DFT results

hexagonal ZrReS<sub>4</sub> in P-6m2 by PBE → density of electronic states g(E) within roughly 0.2 eV on either side of the Fermi level 0.598 states/eV per atom, maximum atom-resolved spin moment 0.000 Bohr magnetons
rhombohedral TaVSe<sub>2</sub> in R-3m by PBE (remark: doubtful) → density of electronic states g(E) within roughly 0.2 eV on either side of the Fermi level 1.120 states/eV per atom, mean carrier speed at the Fermi energy 3.297 10⁵ m/s
tetragonal Hf<sub>2</sub>Au in I4/mmm, biaxially strained by +1.5% in the (001) plane, cell otherwise fixed by SCAN → density of electronic states g(E) within roughly 0.2 eV on either side of the Fermi level 0.367 states/eV per atom, mean carrier speed at the Fermi energy 4.917 10⁵ m/s
ZrTe in Fm-3m by PBEsol → density of electronic states g(E) within roughly 0.2 eV on either side of the Fermi level 0.976 states/eV per atom, E − E(Pnma) 394.0 meV/atom
hexagonal WSbCl in P-6m2, at p = 1 GPa by rev-vdW-DF2 → density of electronic states g(E) within roughly 0.2 eV on either side of the Fermi level 0.734 states/eV per atom
Pb2ZnTe3 in I4/mmm by TPSS (remark: doubtful) → density of electronic states g(E) within roughly 0.2 eV on either side of the Fermi level 0.070 states/eV per atom
FeB4 in Pnnm by r²SCAN → density of electronic states g(E) within roughly 0.2 eV on either side of the Fermi level 0.291 states/eV per atom
orthorhombic ThAu in Cmcm, (001) in-plane biaxial strain of +0.5% by r²SCAN → density of electronic states g(E) within roughly 0.2 eV on either side of the Fermi level 1.042 states/eV per atom, mean carrier speed at the Fermi energy 3.401 10⁵ m/s, energy relative to the unstrained structure 0.432 meV/atom, average in-plane stress (tensile positive) 0.549 GPa
hexagonal actinium nitride in P6<sub>3</sub>mc, (0001) in-plane biaxial strain of +0.75% by LDA → density of electronic states g(E) within roughly 0.2 eV on either side of the Fermi level 0.072 states/eV per atom
hexagonal indium in P6<sub>3</sub>/mmc by PBE+SOC → density of electronic states g(E) within roughly 0.2 eV on either side of the Fermi level 0.482 states/eV per atom, mean carrier speed at the Fermi energy 11.31 10⁵ m/s
rhombohedral GaAlNSb in R3m by PBE → density of electronic states g(E) within roughly 0.2 eV on either side of the Fermi level 0.317 states/eV per atom, mean carrier speed at the Fermi energy 5.213 10⁵ m/s
silver, uniaxially strained by -3% along [110] by SCC-DFTB (tight binding) → density of electronic states g(E) within roughly 0.2 eV on either side of the Fermi level 0.335 states/eV per atom, mean carrier speed at the Fermi energy 11.69 10⁵ m/s, energy relative to the unstrained structure 1.397 meV/atom, σ (uniaxial, tension positive) -1.591 GPa
ScGa3B3 in R3m, on the lattice of GdGa3B3 by r²SCAN → density of electronic states g(E) within roughly 0.2 eV on either side of the Fermi level 0.402 states/eV per atom
tetragonal Th<sub>3</sub>Al<sub>2</sub> in P4/mbm, (001) in-plane biaxial strain of +1.5% by PBEsol → density of electronic states g(E) within roughly 0.2 eV on either side of the Fermi level 1.159 states/eV per atom, energy relative to the unstrained structure 4.702 meV/atom, average in-plane stress (tensile positive) 1.952 GPa
tetragonal SnPbGe<sub>2</sub> in P-4m2 by PBEsol → density of electronic states g(E) within roughly 0.2 eV on either side of the Fermi level 0.104 states/eV per atom
orthorhombic W<sub>2</sub>IrPt in Pmm2, (100) in-plane biaxial strain of -0.75% by optB88-vdW → density of electronic states g(E) within roughly 0.2 eV on either side of the Fermi level 0.519 states/eV per atom, mean carrier speed at the Fermi energy 5.107 10⁵ m/s, energy relative to the unstrained structure 3.394 meV/atom, average in-plane stress (tensile positive) -4.886 GPa
tetragonal Ti<sub>4</sub>Ru<sub>5</sub>Ni in P4/mmm, biaxially strained by -1.5% in the (110) plane, cell otherwise fixed by PBEsol → density of electronic states g(E) within roughly 0.2 eV on either side of the Fermi level 0.784 states/eV per atom, spin polarization near the Fermi level -10.22 %, maximum atom-resolved spin moment 0.542 Bohr magnetons, energy relative to the unstrained structure 11.21 meV/atom, average in-plane stress (tensile positive) -8.988 GPa
rocksalt cadmium telluride in Fm-3m, in the HgTe lattice by PBE+SOC → density of electronic states g(E) within roughly 0.2 eV on either side of the Fermi level 0.432 states/eV per atom, mean carrier speed at the Fermi energy 4.847 10⁵ m/s
monoclinic AgGaSeTe in Cm, uniaxially strained by -1.6% along [001] by PBEsol → density of electronic states g(E) within roughly 0.2 eV on either side of the Fermi level 0.424 states/eV per atom, mean carrier speed at the Fermi energy 6.818 10⁵ m/s, energy relative to the unstrained structure 0.838 meV/atom, σ (uniaxial, tension positive) -0.575 GPa
L12 TiPt<sub>3</sub> in Pm-3m, (001) in-plane biaxial strain of -1.2% by AM05 → density of electronic states g(E) within roughly 0.2 eV on either side of the Fermi level 0.384 states/eV per atom, mean carrier speed at the Fermi energy 2.798 10⁵ m/s, energy relative to the unstrained structure 5.659 meV/atom, average in-plane stress (tensile positive) -5.232 GPa
HfMoS4 in Pm, -1% biaxial strain in the (001) plane by PBE → density of electronic states g(E) within roughly 0.2 eV on either side of the Fermi level 0.518 states/eV per atom
NbV in Pm-3m, on the lattice of NbW by PBE+SOC → density of electronic states g(E) within roughly 0.2 eV on either side of the Fermi level 2.017 states/eV per atom, mean carrier speed at the Fermi energy 3.646 10⁵ m/s
gamma-molybdenum monocarbide in P-6m2, uniaxially strained by -0.5% along [0001] by LDA → density of electronic states g(E) within roughly 0.2 eV on either side of the Fermi level 0.209 states/eV per atom, mean carrier speed at the Fermi energy 5.821 10⁵ m/s, energy relative to the unstrained structure 0.770 meV/atom, σ (uniaxial, tension positive) -4.298 GPa
TiCoGe2Si2 in R3m by PBEsol → density of electronic states g(E) within roughly 0.2 eV on either side of the Fermi level 0.378 states/eV per atom